Simulation summary

orthorhombic AlCdH₅ (Immm) was studied in optB88-vdW (remark: without LO-TO splitting), where its top zone-centre optical mode equals 1758 1/cm.

Within MACE-MPA-0 (machine-learned potential), tetragonal HgLi₂Se₄Si (I-42m) (remark: without LO-TO splitting) is found to have a top zone-centre optical mode of 391 1/cm.

Within PBEsol, β-BeO (+0.5% equibiaxial strain in (001)) (remark: without LO-TO splitting) is found to have a top zone-centre optical mode of 964 1/cm. When unstrained BeO (bromellite, P63mc) is measured, the highest zone-centre phonon is 1097 cm⁻¹ (Raman).

hexagonal CuGeSc (P6₃/mmc) was studied in PET-OMat-S (machine-learned potential) (remark: without LO-TO splitting), where its top zone-centre optical mode equals 272 1/cm.

Within LDA, cubic Pt₂Si (Fm-3m) (remark: without LO-TO splitting) is found to have a top zone-centre optical mode of 344 1/cm.

Within PET-OMat-S (machine-learned potential), tetragonal CrS₄V₄ (I4/m) (remark: without LO-TO splitting) is found to have a top zone-centre optical mode of 410 1/cm.

PbHgSe2 (P3m1) was studied in PET-MAD-S 1.6 (machine-learned potential) (remark: without LO-TO splitting), where its top zone-centre optical mode equals 181 1/cm.

trigonal Al₆CuNi₃ (P3m1) was studied in EAM (force field) (remark: without LO-TO splitting), where its top zone-centre optical mode equals 314 1/cm.

Within PBEsol, orthorhombic ordered In₀.₂₅Al₀.₇₅P (Amm2) (remark: without LO-TO splitting) is found to have a top zone-centre optical mode of 431 1/cm.

Within GFN1-xTB (tight binding), tetragonal GeN₈Si₄Zr (I-4) (remark: without LO-TO splitting) is found to have a top zone-centre optical mode of 848 1/cm.

Within PET-OMat-S (machine-learned potential), Cu2InSn (Pmmn) (started as Pmmn) (remark: without LO-TO splitting) is found to have a top zone-centre optical mode of 227 1/cm.

Within PBEsol, orthorhombic ordered Ga₀.₅Al₀.₅P₀.₅As₀.₅ (Pmm2) (remark: without LO-TO splitting) is found to have a top zone-centre optical mode of 422 1/cm.

Within PBEsol, monoclinic CdO₃Si (P2₁/c) (uniaxially strained by +1% along [010]) (remark: without LO-TO splitting) is found to have a top zone-centre optical mode of 1088 1/cm.

Within PBEsol, BaTeCl6 (C2) (remark: without LO-TO splitting) is found to have a top zone-centre optical mode of 298 1/cm.

cubic Li₂PbSi (F-43m) was studied in PET-OMAD-S (machine-learned potential) (remark: without LO-TO splitting), where its top zone-centre optical mode equals 247 1/cm.

Within PBEsol, triclinic BrCl₃CuGa (P1) (remark: without LO-TO splitting) is found to have a top zone-centre optical mode of 345 1/cm.

tetragonal BC₂Sc₂ (I4/mmm) ((001) in-plane biaxial strain of +1.5%, no out-of-plane cell relaxation) was studied in PBEsol (remark: without LO-TO splitting), where its top zone-centre optical mode equals 1321 1/cm.

cubic K₃O₄Sb (P-43n) was studied in MACE-MPA-0 (machine-learned potential) (remark: without LO-TO splitting), where its top zone-centre optical mode equals 706 1/cm.

Within MACE-MPA-0 (machine-learned potential), trigonal BGa₂In₅N₈ (P3m1) (remark: without LO-TO splitting) is found to have a top zone-centre optical mode of 1064 1/cm.

Within MACE-MPA-0 (machine-learned potential), tetragonal ordered Sn₀.₅Ge₀.₅Te₂ (P-42c) (remark: without LO-TO splitting) is found to have a top zone-centre optical mode of 210 1/cm.

Within PET-OMAD-S (machine-learned potential), GaAl4PAs4 (Imm2) (remark: without LO-TO splitting) is found to have a top zone-centre optical mode of 419 1/cm.

rhombohedral LaP₂Ti (R-3m) was studied in PET-MAD-S 1.6 (machine-learned potential) (remark: without LO-TO splitting), where its top zone-centre optical mode equals 322 1/cm.

orthorhombic Bi₂CdSr₂ (Cmc2₁) was studied in SevenNet-0 (machine-learned potential) (remark: without LO-TO splitting), where its top zone-centre optical mode equals 103 1/cm.

COTe (R3m) (-1% uniaxial strain along [11-20]) was studied in r2SCAN+D3(BJ) (remark: doubtful: the differences between the cells may be largely numerical noise or rounding; without LO-TO splitting), where its top zone-centre optical mode equals 1974 1/cm.

tetragonal Cu₃NiV₁₂ (I4/mmm) was studied in MACE-MPA-0 (machine-learned potential) (remark: without LO-TO splitting), where its top zone-centre optical mode equals 272 1/cm.

rhombohedral ordered Hg₀.₅Cd₀.₅S₀.₅Te₀.₅ (R3m) (-2% equibiaxial strain in (0001)) was studied in rev-vdW-DF2 (remark: without LO-TO splitting), where its top zone-centre optical mode equals 248 1/cm.

tetragonal NiV (P4/mmm) was studied in PBEsol (remark: without LO-TO splitting), where its top zone-centre optical mode equals 284 1/cm.

tetragonal CuHgNaS₄Si (I-4) was studied in LDA (remark: without LO-TO splitting), where its top zone-centre optical mode equals 522 1/cm.

Within PBEsol, Cs2BeSi (Cmcm) (remark: without LO-TO splitting) is found to have a top zone-centre optical mode of 685 1/cm.

Within SevenNet-l3i5 (machine-learned potential), SrNiGa2 (Cmcm) (remark: without LO-TO splitting) is found to have a top zone-centre optical mode of 200 1/cm.

Within PET-OMat-S (machine-learned potential), monoclinic Al₂As₃N₃P₂ (Cm) (remark: without LO-TO splitting) is found to have a top zone-centre optical mode of 737 1/cm.

Within PBEsol, orthorhombic K₃NaS₂Se₂Zr (Cmm2) (remark: without LO-TO splitting) is found to have a top zone-centre optical mode of 394 1/cm.